Computed values

compound	case	theory	remark	result
product complex of the gas-phase reaction Si(CH3)2(N(CH3)2)2 + Si(O)(OSiH3)3 → Si(CH3)2(N(CH3)2)(N(CH2)(CH3)) + Si(OH)(OSiH3)3	doublet; second reactant: a molecular model of a non-bridging oxygen, which is an Si-O radical; surface modeled: silica	ωB97M-V//ωB97X-D3(BJ)	not checked against measurements	enthalpy at 298 K with respect to the infinitely separated reactants -171.9 kJ mol⁻¹
H-covered Si(001)-2×1	reaction Si3H8(g) + H* → Si2H5* + SiH4(g) (exchange with a surface group; the molecule's Si atom gives one of its own H atoms to the leaving group, and takes the surface's) at a surface Si atom, 2.36 nm² cell	HSE06-D3(BJ)//r2SCAN+rVV10	not checked against measurements	Ea from the adsorbed state 1.60 eV; apparent activation energy (TS relative to the separated reactants) 0.94 eV; backward barrier from the adsorbed products 1.72 eV; ΔE‡_overall, largest rise from any state to a subsequent one, desorption step included 1.60 eV
amorphous InGaZnO4 of low density (5.53 g/cm³)	O atom (bonded to 2 In and 1 Ga; to 3 In and 1 Ga without the defect; 2.33 Å from the defect) at interstitial H (charge -1; as a hydroxyl; nearest metals Zn at 2.4 Å, Ga at 2.5 Å, In at 2.5 Å, In at 2.8 Å and Ga at 3.2 Å)	LAK on r2SCAN geometries	such values missed their lab check; a learned potential made the glass; metals trap two of the electrons, and in HSE06 such forms are almost never as stable as charge +1; includes a lasting rearrangement of the glass	¹⁷O quadrupole coupling C_Q (eQV_zz/h) 2.39 MHz
the reaction AlH(CH3)2* → Al(CH3)2* + H* on Al-terminated θ-CuAl2(001) precovered with 6.8 CH3 per nm²	1.46 nm² cell	rev-vdW-DF2	the barrier may be too high, as the path starts above the reactants' lowest state; the surface itself rearranges; the layer rearranges into a higher form than its reference, and a lower one may exist	d(Al–H) at the transition state for the bond being cleaved 2.45 angstrom; TS imaginary mode frequency with a frozen slab (absolute value) 444 cm^-1; net charge on the adsorbate at the saddle point (Bader partitioning) -0.27 e; zero-point energy contribution to the forward activation barrier -0.04 eV
antipolar orthorhombic (Pbca) Hf0.5Zr0.5O2 with Ce on 6.25% of the cation sites	clamped to the polar phase's (001) plane at +1% biaxial strain, in its own lowest orientation, one quasi-random Hf15Zr15Ce2O64 cell	r2SCAN+rVV10	not checked against measurements	relative energy with respect to the ferroelectric Pca2_1 film -14.2 meV per formula unit
gas-phase reaction Sb(NiPr2)3 → SbH(NiPr2)2 + iPrN=CMe2	-	transition-state theory on ωB97M(2)//PBE0-D3(BJ)	not checked against measurements	lg(k∞/s⁻¹) at T = 200 °C -11.7; lg(k∞/s⁻¹) at T = 300 °C -7.2; lg(k∞/s⁻¹) at T = 400 °C -4.1
a-Ga-Zn-O (cation ratio Ga:Zn = 1:1)	O atom (neighbours Ga at 1.84 Å (which has 4 O), Ga at 1.87 Å (3 O), Zn at 1.96 Å (3 O); 3.02 Å from the defect) at an O vacancy holding two H (charge +1; as H2; the missing O was bonded to 2 Ga and 2 Zn; nearest metals Ga at 1.9 Å, Zn at 2.4 Å, Zn at 3.0 Å, Zn at 3.0 Å and Ga at 3.1 Å)	HSE06 on r2SCAN geometries	not checked against measurements; a learned potential made the glass; this form is never the stable one in HSE06	¹⁷O Fermi contact term -163 MHz; smallest-magnitude principal component of the oxygen-17 hyperfine interaction -152 MHz; principal ¹⁷O HFCC (middle in magnitude) -152 MHz; principal value of A(¹⁷O) with the largest magnitude -185 MHz
the aqueous cleavage of the Si-O bond of Si(OH)3-OSiH3 (a cluster model of SiO2) by water (helped by F⁻)	3 further explicit waters, etchant at 1 mol/L, associative path	LC-ωPBE-D3(BJ)/SMD//B3LYP-D4	this method missed its lab check	effective activation Gibbs energy at 25 °C (maximum rise above the lowest preceding minimum, reactants included) 73.7 kJ mol⁻¹; base-10 logarithm of the per-bond Eyring rate in s⁻¹ at 25 °C and an etchant concentration of 1 mol L⁻¹ -0.1